Calculated properties

trigonal ordered TiMoSe2.5Te1.5 (P3m1), under biaxial strain of +1% in the (0001) plane
functional: vdW-DF-cx
calculated bandgap energy: 0.0 eV

tetragonal GeSi3Sn2 (I-4m2), under biaxial strain of +1% in the (001) plane
functional: HSE06
calculated min. direct gap: 0.754 eV

CrB-type SiY, ε_[100] = +0.8%, uniaxial
functional: r2SCAN
remark: without LO-TO splitting
highest-frequency Γ mode without LO–TO splitting: 339 cm⁻¹

trigonal C2TaTi (P-3m1)
functional: HSE06
near-Fermi-level density of states (DOS, window half-width ≈ 0.4 eV): 0.200 states/eV per atom

tetragonal AlCuTe2 (I-42d), (001) biaxial strain, ε∥ = -2.4%, ε⊥ = 0
functional: HSE06
lowest Γ-point phonon frequency excluding acoustic modes (imaginary reported as negative): 54.84 cm⁻¹

LiFeZr2O6 (R3)
functional: GW (G0W0 from r2SCAN)
calculated bandgap energy: 3.7 eV

Sr3Bi2Se6 (R-3m)
functional: rVV10
direction-averaged hole mass mh (harmonic mean): 0.558 m_0
arithmetic mean of the Voigt and Reuss shear moduli: 24.21 GPa
VRH Young's modulus: 60.73 GPa
elastic stiffness coefficient c11: 79.24 GPa
elastic stiffness coefficient c12: 22.93 GPa

beta-AuTi3 (Pm-3n)
functional: LDA
formation enthalpy: -0.4 eV/atom

SrIrCuZn (R3m)
functional: PBEsol
basal-plane resistivity scaling figure of merit (ρ0λ): 15.56 10⁻¹⁶ Ω m²
Poisson's ratio (Voigt–Reuss–Hill average): 0.315
speed of sound (longitudinal, polycrystalline): 3.696 km s⁻¹
isotropic aggregate VS: 1.920 km s⁻¹
Debye temperature from elastic constants: 232.8 K

cubic Au2GaMn (Fm-3m), [110] axis strained by +2.4%, remaining dimensions unchanged
functional: r2SCAN
lowest Γ-point phonon frequency excluding acoustic modes (imaginary reported as negative): 64.33 cm⁻¹

rhombohedral Co3CuNb2 (R-3m)
functional: PBEsol+SOC
near-Fermi-level density of states (DOS, window half-width ≈ 0.2 eV): 1.356 states/eV per atom

tetragonal Al5CuMo2 (P4/mmm)
functional: mBEEF
calculated bandgap energy: 0.0 eV